DFT results

Q: What does HSE give for chromium indium gallium oxide (Cr$_2$InGaO$_6$) (Pm)?
A: The net magnetization is 0.60 μB/atom.

Task: estimate the RPA@r2SCAN result for MgPtCuGa (F-43m).
Answer: ΔE$_f$ -0.50 eV atom⁻¹

Q: What does HSE give for cesium rubidium zinc antimonide (CsRbZn$_2$Sb$_2$) (P$\bar{3}$m1)?
A: The calculated minimum direct band gap is 1.173 eV and the harmonic average of the effective mass of holes over crystal directions is 0.139 mₑ.

Q: What does r²SCAN give for Ga4C3 (R-3m) (+1.6% biaxial strain in the (0001) plane, other dimensions held)?
A: The calculated minimum direct band gap is 1.289 eV.